Calculated properties

amorphous phase of InGaZnO4 (3 K/ps quench), O atom (bonded to 2 In, 1 Ga and 1 Zn; 3.84 Å from the defect) at interstitial H (charge -1; as H on metal; nearest metals Zn at 1.6 Å, Zn at 1.8 Å, Ga at 2.8 Å, Ga at 3.0 Å and In at 3.1 Å); HSE06 on r2SCAN geometries (remark: such values missed their lab check; a learned potential made the glass; usually not the lowest form at this charge); ¹⁷O QCC (C_Q) -3.13 MHz